formula, symmetry, case, method, remark, fault energy after the whole slip (relaxed only along the normal) [mJ/m²]
IrAl, Pm-3m, 1/2[11-1](112) slip, LDA on r2SCAN geometries, not checked against measurements, 1624